Crystal & Space group & Case & measured & Method & Remark & E_vac − E_CBM [eV] \\
\hline
NaAsS2 & C2/c & (001) surface, 11.0 Å film & - & PBEsol & - & 4.20 \\
W2S3Te & C2/m & sheet, 4 layers & - & rVV10 & - & 3.69 \\
4H-silver(I) iodide & - & two-dimensional (2D) nanosheet, layer count 2 & - & LDA & - & 4.23 \\
BaMgGe & P213 & (110) surface, 10.2 Å film & - & HSE06 & - & 2.05 \\
AlBa2LiS4 (100) surface & #11 & 13.7 Å thick film & - & HSE06 & - & 2.97 \\
GaInCu2Se2Te2 (100) surface & #5 & 14.7 Å thick film & - & PBEsol+D3 & - & 3.79 \\
ordered BaS0.25Se0.75 (11-20) surface & #166 & 9.2 Å thick film & - & HISS & - & 1.58 \\
HgZn4S3Te2 & R3m & (11-20) surface, 6.1 Å film & - & OFR2 & - & 3.84 \\
NiCuO2 (100) surface & #12 & 4.8 Å thick film & - & r²SCAN+rVV10 & doubtful & 4.54 \\
AlBaSiF (100) surface & #129 & 16.8 Å thick film & - & HISS & - & 3.12 \\
HfTi2SiO8 & Imm2 & (010) surface, 9.7 Å film & - & WC & - & 5.83 \\
La3PAs2 (100) surface & #71 & 8.6 Å thick film & - & r2SCAN & - & 3.07 \\
SnGe5 (010) surface & #11 & d_slab = 6.2 Å, hydrogen termination & - & r2SCAN & - & 3.33 \\
FeRbO6I (11-20) surface & #149 & 5.0 Å thick film & - & PBEsol & - & 5.93 \\
CdPb5S6 (10-10) surface & #164 & 3.6 Å thick film & - & LDA & - & 3.94 \\
ZnYPS & - & two-dimensional (2D) nanosheet & - & r2SCAN & - & 5.00 \\
SrBiO2Br & P21/m & (010) surface, 8.5 Å film & - & TASK & - & 1.31 \\
BiSb2GaSe6 & - & two-dimensional (2D) nanosheet & - & SOGGA & - & 4.71 \\
β-BFO (100) surface & - & 5.5 Å thick film & - & r2SCAN & not the ground state & 4.30 \\
InTl4I5 & - & (010) surface slab, t ≈ 10 Å, outermost In atoms replaced with Au & - & r2SCAN & - & 3.70 \\
ordered WSe1.5Te0.5 & - & S(Se) defect (site 1 of 3) in a sheet, 16.7% S substitution & - & PBEsol & doubtful & 5.08 \\
NaCl-type lithium iodide (110) surface & - & 8.4 Å thick film & LiI (Fm-3m): electron affinity 1.4 eV & HSE06 & - & 1.89 \\
WO2F2 & Cc & sheet, 2 layers & - & rev-vdW-DF2 & - & 6.86 \\
ZnCaP (110) surface & #12 & 7.4 Å thick film & - & BEEF-vdW & - & 3.94 \\
Zn2Ba3P4 (010) surface & #12 & 4.3 Å thick film & - & PBEsol & - & 2.01 \\
RbKS & Pnma & (001) surface, 9.4 Å film & - & PBEsol & - & 1.12 \\
AlGaIn2Te4 (100) surface & #5 & 17.6 Å thick film & - & WC & - & 3.95 \\
ordered Sn0.5Ge0.5 (001) surface & #4 & d_slab = 15.1 Å, hydrogen termination & - & r2SCAN & - & 4.22 \\
barium monoxide (BaO) & - & (10-10) surface slab, t ≈ 8 Å, outermost Ba atoms replaced with Sr & - & PBEsol & - & 1.58 \\
CdHgSSe & P3m1 & (11-20) surface, 6.3 Å film & - & HSEsol & - & 4.01 \\
Hg2SiTe4 (101) surface & #121 & 5.6 Å thick film & - & r²SCAN+rVV10+SOC & - & 3.76 \\
Zn2MgO3 (010) surface & #9 & 14.5 Å thick film & - & BEEF-vdW & - & 4.05 \\